DFT results

According to TASK, CsAcSe2 (P63/mmc) (+0.8% biaxial strain in the (11-20) plane) has a calculated minimum direct energy gap of 4.196 eV.
At the HSE06 level, Cu2HgTiS4 (I-42m) shows a calculated minimum direct energy gap of 1.466 eV.
At the HSE06 level, Na2MgHgF6 (R3) (+1% uniaxial strain along [1-100]) shows a calculated minimum direct energy gap of 5.073 eV.
According to HSE06, InGaS2Se (Cm) (+0.75% biaxial strain in the (001) plane) has a calculated minimum direct energy gap of 1.462 eV, an energy difference ΔE with respect to the unstrained lattice of 0.568 meV atom⁻¹ and an average in-plane normal stress (+ tensile, − compressive) of 0.468 GPa.